## orthorhombic Ba₃SiAs₄ in Pnma
HSE06 hybrid DFT results
calculated direct band gap: 1.74 eV
calculated band-gap energy (incl. SOC): 1.60 eV

## orthorhombic Cs₈Bi₂Te in Immm
r²SCAN+rVV10 shifted to the HSE06 gap results
refractive index for 589 nm light polarised parallel to the a-axis: 3.00
refractive index n along [010] at λ = 589 nm: 3.23
real part of the refractive index for E ∥ c at 589 nm: 2.98

## trigonal K₃Ag₂PdCl₉ in P-3m1
r²SCAN+rVV10 results
first-neighbor distance r(Pd–Cl): 2.39 Å
first-neighbor distance r(Ag–Cl): 2.53 Å
first-neighbor distance r(K–Cl): 3.36 Å

## tetragonal SrScIn₂ in P4/mmm
r2SCAN meta-GGA results
average volume per atom: 27.3 Å³/atom

## hexagonal Mg₄Ni₂GaAl in P-6m2
r2SCAN meta-GGA results
C11: 151 GPa
C12: 70.6 GPa
C13: 41.6 GPa
C33: 100 GPa
C44: 58.1 GPa

## Sr3CuFe2O9 in P-3m1
r²SCAN+U results
plasma energy: 3.47 eV
root mean square (RMS) electron velocity on the Fermi surface: 4.00 ×10⁵ m/s
ρλ: 19.7 ×10⁻¹⁶ Ω m²
lowest free-carrier plasma energy: 3.46 eV
highest plasma frequency ω_p in any direction: 3.48 eV
resistivity–mean free path product along the best axis: 19.6 ×10⁻¹⁶ Ω m²

## monoclinic BaAg₂NiF₆ in P2₁/c
HSE06 hybrid DFT results
calculated E_gap: 4.00 eV

## orthorhombic LiIn₃Cl₄ in Pmn2₁
r²SCAN+rVV10 results
E above hull: 41 meV per atom
cohesive energy E_c: 3.10 eV atom⁻¹
density: 3.90 g/cc

## Rb2MgPo2 in Ibam
r²SCAN+rVV10 results
E above hull: 0.0 meV per atom
cohesive energy E_c: 2.73 eV atom⁻¹
density: 4.76 g/cc
formation enthalpy with spin-orbit coupling: -0.969 eV atom⁻¹

## Rb2Cr2O7 in C2/c
r²SCAN shifted to the HSE06 gap results
n_∞: 1.87
clamped-ion dielectric permittivity ε(∞): 3.51
refractive index at a wavelength of 589 nm: 1.94
long-wavelength birefringence: 0.081
birefringence Δn at 589 nm: 0.088
V_d: 19
lab value: Rb2Cr2O7 (phase not stated): refractive index = 1.712 (at 589 nm, least principal value)

## RaPb2Se3 in Immm
r²SCAN+rVV10 results
average volume per atom: 32.4 Å³/atom

## tetragonal W₂MoAl in P4₂/mmc
r2SCAN meta-GGA results
D(E_F): 0.40 per eV per atom

## tetragonal RuAuZn₂ in P4/mmm
r2SCAN meta-GGA results
Ru local moment: 0.25 μ_B

## monoclinic Cs₂GaNpBr₆ in C2/m
r²SCAN+U results
mean Bader effective charge Q_B of Cs: 0.88 e
mean Bader effective charge Q_B of Ga: 0.70 e
mean Bader effective charge Q_B of Np: 1.97 e
mean Bader effective charge Q_B of Br: -0.74 e

## C12H18N2O2 in C2/c
r²SCAN+rVV10 shifted to the HSE06 gap results
refractive index n along [010] at λ = 589 nm: 1.59
refractive index at 54° from [001] at a wavelength of 589 nm: 1.80
index of refraction at 24° to the a-axis for a wavelength of 589 nm: 1.84

## tetragonal AcRePO in P4/nmm
r2SCAN meta-GGA results
absorptive part ε_2 of the interband dielectric function averaged from 800 to 2500 nm: 6.9

## orthorhombic NbNiRu in Amm2
r2SCAN meta-GGA results
first-neighbor distance r(Nb–Ru): 2.56 Å
first-neighbor distance r(Nb–Ni): 2.60 Å

## monoclinic K₂WO₃S in C2/m
r2SCAN meta-GGA results
E_coh with spin-orbit coupling: 5.04 eV atom⁻¹

## PdAu2 in I4/mmm
r2SCAN meta-GGA results
formation energy per atom: -0.09 eV atom⁻¹

## orthorhombic PdPtSi in Pnma
r2SCAN meta-GGA results
optical absorption per unit volume of a small spherical particle in water between 400 and 700 nm: 15 μm²/μm³
optical absorption per unit volume of a small spherical particle in water between 700 and 1350 nm: 4.4 μm²/μm³

## tetragonal FePd₆Zn₂ in P4₂/mnm
r2SCAN meta-GGA results
plasma energy: 4.58 eV
root mean square (RMS) electron velocity on the Fermi surface: 5.56 ×10⁵ m/s
ρλ: 15.1 ×10⁻¹⁶ Ω m²
lowest free-carrier plasma energy: 4.42 eV
highest plasma frequency ω_p in any direction: 4.66 eV
resistivity–mean free path product along the best axis: 14.3 ×10⁻¹⁶ Ω m²

## monoclinic Ba₂Ga₃Al in Cm
r2SCAN meta-GGA results
electric field gradient V_zz at Al: 0.43 ×10²¹ V/m²
asymmetry parameter of the electric field gradient at Al: 0.80
Al quadrupolar coupling constant C_Q (absolute value): 1.54 MHz
frequency of the uppermost Al NQR line: 0.420 MHz

## LaCu2In5 in Immm
r2SCAN meta-GGA results
average Bader volume of La: 26.0 Å^3
average Bader volume of Cu: 17.4 Å^3
average Bader volume of In: 23.6 Å^3

## monoclinic Cs₂NaMn(CN)₆ in P2₁/c
r2SCAN meta-GGA results
C46: 0.8 GPa